Calculated properties

Ba₃InTi₂O₉ (P3̄m1)
functional: DFT-r2SCAN
Curie temp.: 138 K
mean-field critical temperature: 210 K
Curie–Weiss temperature: 210 K
spin-wave bandwidth: 547 meV

Ti₅In₂C₃ (R3̄m)
functional: DFT-r2SCAN
⟨q_Bader⟩(Ti): 1.55 e
⟨q_Bader⟩(In): -0.82 e
⟨q_Bader⟩(C): -2.04 e

Sn₃TeSe₃ (P2₁/m)
functional: r2SCAN+rVV10
theoretical fundamental gap including spin–orbit effects: 0.00 eV

KTlHg₂Cl₈ (P1̄)
functional: r2SCAN+rVV10
⟨q_Bader⟩(K): 0.87 e
⟨q_Bader⟩(Tl): 1.38 e
⟨q_Bader⟩(Hg): 0.92 e
⟨q_Bader⟩(Cl): -0.51 e

Ba6Bi2AsSe (P21/c)
functional: DFT-HSE06
theoretical band gap: 0.00 eV

Ag₂MnGeS₄ (I4̄2m)
functional: DFT-r2SCAN
shear modulus of elasticity: 16.7 GPa
elastic modulus (E): 45.9 GPa
Poisson's ratio σ: 0.38
mass density: 4.43 g/cm³
bulk modulus: 61.9 GPa
universal anisotropy index A^U: 0.73

Co₅Ir₄ (I4/mmm)
functional: DFT-r2SCAN
average Bader volume of Co: 10.0 Å^3
average Bader volume of Ir: 15.8 Å^3

MgGa₂TeS₆ (C2/c)
functional: DFT-r2SCAN
formation enthalpy: -0.69 eV/atom

MgIn2Sn3 (Cmmm)
functional: DFT-r2SCAN
interband contribution to ε2 at 3 eV: 10
interband contribution to ε2 at 5 eV: 2.3

Rb₂Sc₂NpSe₆ (C2/m)
functional: r2SCAN+rVV10
electric field gradient Vzz at Rb: -5.50 ×10²¹ V/m²
rubidium electric field gradient (EFG) asymmetry parameter: 0.05
magnitude of CQ(Rb): 17.8 MHz
highest Rb NQR frequency: 8.88 MHz
electric field gradient Vzz at Sc: 0.13 ×10²¹ V/m²
scandium electric field gradient (EFG) asymmetry parameter: 0.31

Lu₅Ge₃ (P6₃/mcm)
functional: DFT-r2SCAN
electric field gradient Vzz at Ge: 7.16 ×10²¹ V/m²
germanium electric field gradient (EFG) asymmetry parameter: 0.18
magnitude of CQ(Ge): 33.9 MHz
highest Ge NQR frequency: 5.64 MHz

Ba₃PdIn₂ (C2/c)
functional: DFT-r2SCAN
formation enthalpy: -0.54 eV/atom

Rb₂TaBr₆ (Fm3̄m)
functional: r2SCAN+rVV10
B/G: 3.13
compressional wave velocity: 2.29 km s⁻¹
S-wave velocity VS: 1.09 km s⁻¹
average acoustic velocity: 1.22 km s⁻¹
Debye temperature θD: 115 K
minimum lattice thermal conductivity: 0.25 W m-1 K-1

Sc₂Pd₅Ga (Pbam)
functional: DFT-r2SCAN
cell volume per atom: 15.7 Å³/atom

BaAg(SeO₃)₂ (C2/c)
functional: DFT-r2SCAN
electron occupation of the 4d subshell per silver atom: 9.4
centre of gravity of the occupied Ag 4d states with respect to the top of the valence band: -3.41 eV
electron occupation of the 5p subshell per barium atom: 6.0
centre of gravity of the occupied Ba 5p states with respect to the top of the valence band: -10.89 eV
electron occupation of the 4p subshell per selenium atom: 2.1
centre of gravity of the occupied Se 4p states with respect to the top of the valence band: -5.23 eV

BaBi4O6Br2 (I4/mmm)
functional: r2SCAN+rVV10
interband contribution to ε2 at 0.5 eV: 0.13
interband contribution to ε2 at 0.75 eV: 0.60
interband contribution to ε2 at 1 eV: 0.80
interband contribution to ε2 at 1.25 eV: 0.69
interband contribution to ε2 at 1.5 eV: 0.64
interband contribution to ε2 at 2 eV: 1.0

TiNi₄Pd (F4̄3m)
functional: DFT-r2SCAN
logarithmic volume derivative of the magnetic moment: 3.55
bulk modulus: 206 GPa

Mg2Cr3TiS8 (R-3m)
functional: r2SCAN shifted to the HSE06 gap
zero-frequency electronic refractive index: 2.70
electronic dielectric constant: 7.32
refractive index at 589 nm: 2.26
zero-frequency electronic birefringence Δn(0): 0.155
birefringence at 589 nm: 0.159
photon energy at which the direct absorption coefficient reaches 1 μm⁻¹: 1.61 eV

PrOF (R-3m)
functional: DFT-r2SCAN
average Bader volume of Pr: 17.0 Å^3
average Bader volume of O: 15.5 Å^3
average Bader volume of F: 13.8 Å^3

TaRh₂Pt (P4/mmm)
functional: DFT-r2SCAN
formation enthalpy: -0.72 eV/atom

BaCaZnSe3 (Cmcm)
functional: r2SCAN+rVV10
hydrostatic pressure coefficient of the energy gap: -57.9 meV/GPa
theoretical ∂Eg/∂(ln V): 2.25 eV
theoretical logarithmic volume derivative of the minimum direct bandgap: 1.10 eV
bulk modulus: 38.9 GPa

Pb₂HgO₂I₂ (C2/m)
functional: r2SCAN+rVV10
m* of holes at 7° from the c-axis: 0.59 mₑ
hole eff. mass (b direction): 0.79 mₑ
mh at 7° to the (100) plane normal: 2.3 mₑ

Sr2CeCu2Se5 (C2/m)
functional: DFT-r2SCAN
electron effective mass along b: 8.2 mₑ

SrCu2F8 (C2/m)
functional: r2SCAN+rVV10
elastic stiffness constant C11: 34.7 GPa
elastic stiffness constant C12: 37.0 GPa
elastic stiffness constant C13: 17.3 GPa
elastic stiffness constant C22: 126 GPa
elastic stiffness constant C23: 38.5 GPa
elastic stiffness constant C33: 44.8 GPa

Sc₆P₂TeSe₃ (C2/m)
functional: DFT-r2SCAN
absorption cross section per unit volume of a small sphere in water from 400 to 700 nm: 13 μm²/μm³
absorption cross section per unit volume of a small sphere in water from 700 to 1350 nm: 17 μm²/μm³

Nb₄Mo₁₁B₂₀ (Immm)
functional: DFT-r2SCAN
CIE L*: 84
a* coordinate in CIELAB color space: 1
colour coordinate b*: 10
C*: 10

CaBiSe₂F (P4/nmm)
functional: r2SCAN+rVV10
formation enthalpy: -1.93 eV/atom

Na₂SnF₄ (C2/c)
functional: DFT-r2SCAN
distance between the nearest tin and fluorine atoms: 2.11 Å
distance between the nearest sodium and fluorine atoms: 2.23 Å

CeIn2PuSe4 (P2/m)
functional: r2SCAN+rVV10
electron effective mass m*: 8.00 mₑ

K2AuCl4 (P4/mmm)
functional: r2SCAN+rVV10
me* (∥ ab): 4.9 mₑ

Sr₂PdPt₃Ge₄ (P4̄m2)
functional: DFT-r2SCAN
electron occupation of the 4d subshell per palladium atom: 9.3
DOS-weighted average of E − EF over occupied Pd 4d states: -3.46 eV
electron occupation of the 5d subshell per platinum atom: 9.0
DOS-weighted average of E − EF over occupied Pt 5d states: -3.78 eV
electron occupation of the 4s subshell per germanium atom: 1.5
DOS-weighted average of E − EF over occupied Ge 4s states: -8.93 eV

PaI₄F (I4/m)
functional: DFT-HSE06
theoretical lowest direct bandgap: 2.46 eV
theoretical fundamental gap including spin–orbit effects: 2.08 eV
theoretical minimum direct band gap with spin-orbit coupling: 2.21 eV